Computed values

Sr2TeSeV4O16 (space group C2/m)
functional: r2SCAN+rVV10
remark: doubtful
harmonic average of the effective mass of holes over crystal directions: 2.174 m_e

K3NbO2Se2 (space group Fmm2)
functional: PBEsol
harmonic average of the effective mass of holes over crystal directions: 1.626 m_e
G_H: 8.29 GPa
Hill-averaged Young's modulus: 20.99 GPa
highest Γ-point phonon frequency of the simulation cell: 829.6 cm^-1
Poisson's ratio (Hill): 0.265
polycrystalline longitudinal sound velocity: 3.018 km/s

SnZnSe2 (space group P63mc)
functional: r2SCAN
harmonic average of the effective mass of holes over crystal directions: 0.406 m_e

tantalum cobalt aluminum antimonide Ta2Co2AlSb (space group I-42d)
functional: r2SCAN
harmonic average of the effective mass of holes over crystal directions: 0.668 m_e

BaCaAg2TeSF2 (space group Imm2)
functional: PBEsol+D3(BJ)
harmonic average of the effective mass of holes over crystal directions: 0.576 m_e

ScInSi2O7 (space group Imma)
functional: rSCAN
harmonic average of the effective mass of holes over crystal directions: 1.135 m_e

barium strontium tantalum nitride Ba5SrTa2N6 (space group Amm2)
functional: r2SCAN
harmonic average of the effective mass of holes over crystal directions: 1.861 m_e

strontium lead selenide SrPbSe2 (space group P4/mmm)
functional: LDA
harmonic average of the effective mass of holes over crystal directions: 0.137 m_e

Pb6S5Se (space group C2/m)
functional: HLE16
remark: doubtful
harmonic average of the effective mass of holes over crystal directions: 0.242 m_e

strontium calcium silicide SrCaSi (space group F-43m)
functional: vdW-DF-C09
harmonic average of the effective mass of holes over crystal directions: 0.592 m_e

Zn2OSe (space group I-42d)
functional: PBEsol
harmonic average of the effective mass of holes over crystal directions: 0.244 m_e

InSbSSe2 (space group P3m1), sheet, 2 layers
functional: HLE17
harmonic average of the effective mass of holes over crystal directions: 0.591 m_e

magnesium beryllium cadmium selenide MgBeCdSe3 (space group Cc)
functional: mTASK
harmonic average of the effective mass of holes over crystal directions: 0.676 m_e

PbN3Br (space group P21/m)
functional: TM
remark: doubtful
harmonic average of the effective mass of holes over crystal directions: 1.047 m_e

Sn3Se2S4 (space group P-1), two-dimensional structure, 1 ML
functional: r2SCAN+D3(BJ)
remark: doubtful
harmonic average of the effective mass of holes over crystal directions: 0.470 m_e

Pb2CN2BrCl (space group Cm)
functional: r2SCAN
harmonic average of the effective mass of holes over crystal directions: 0.657 m_e
G_H: 13.41 GPa
Hill-averaged Young's modulus: 35.50 GPa
excess enthalpy over a mechanical mixture of C2/m Pb2CN2Cl2 and C2/m Pb2CN2Br2: 2.430 meV per atom
Poisson's ratio (Hill): 0.324
polycrystalline longitudinal sound velocity: 2.932 km/s

Zr3TiS4Se4 (space group Cm)
functional: r2SCAN+D3(BJ)
harmonic average of the effective mass of holes over crystal directions: 0.291 m_e

rubidium potassium calcium hydride RbKCaH4 (space group I4mm)
functional: LDA
remark: doubtful
harmonic average of the effective mass of holes over crystal directions: 2.196 m_e

perovskite YGaO3
functional: r2SCAN+D3(BJ)-ATM
harmonic average of the effective mass of holes over crystal directions: 1.217 m_e

MgCuAgTiS4 (space group I-4)
functional: HLE17
remark: doubtful
harmonic average of the effective mass of holes over crystal directions: 1.687 m_e

Ca4Cu3AgTe4F4 (space group I-42m)
functional: PBEsol
remark: doubtful
harmonic average of the effective mass of holes over crystal directions: 0.456 m_e

BiSbTe3, sheet
functional: r2SCAN
harmonic average of the effective mass of holes over crystal directions: 0.408 m_e

In2AlGa2P3S3 (space group Pmm2)
functional: r2SCAN
harmonic average of the effective mass of holes over crystal directions: 0.999 m_e
G_H: 27.90 GPa
Hill-averaged Young's modulus: 71.18 GPa
excess enthalpy over a mechanical mixture of Pmm2 In2Ga3P3S3 and Pmm2 In2Al3P3S3: 11.06 meV per atom
Poisson's ratio (Hill): 0.276
polycrystalline longitudinal sound velocity: 4.867 km/s

BaMgS2 (space group Pmmn)
functional: r2SCAN+D4+SOC
harmonic average of the effective mass of holes over crystal directions: 0.630 m_e

strontium zinc fluoride SrZn2F6 (space group P-31m)
functional: r2SCAN+D3(BJ)-ATM
remark: doubtful
harmonic average of the effective mass of holes over crystal directions: 5.076 m_e

AuGaGeSe4 (space group C2)
functional: r2SCAN+D3(BJ)
remark: doubtful
harmonic average of the effective mass of holes over crystal directions: 0.279 m_e

Ba4SiGe3N8 (space group P-4)
functional: r2SCAN
harmonic average of the effective mass of holes over crystal directions: 1.432 m_e
median optical excitation energy: 7.016 eV
excess enthalpy over a mechanical mixture of I-42d BaSiN2 and I-42d BaGeN2: 10.64 meV per atom

magnesium tin selenide Mg4SnSe5 (space group Imm2)
functional: vdW-DF2
remark: doubtful
harmonic average of the effective mass of holes over crystal directions: 2.457 m_e

Cs2PdS2 (space group Immm)
functional: mTASK
harmonic average of the effective mass of holes over crystal directions: 1.390 m_e

In3Ga2PAs4 (space group Cm)
functional: r2SCAN+rVV10
harmonic average of the effective mass of holes over crystal directions: 0.081 m_e

barium zinc mercury oxide Ba8Zn3HgO12 (space group P1)
functional: PBEsol
remark: doubtful
harmonic average of the effective mass of holes over crystal directions: 2.011 m_e

copper gold aluminum selenide CuAuAl2Se4 (space group I-4)
functional: SCAN
harmonic average of the effective mass of holes over crystal directions: 0.433 m_e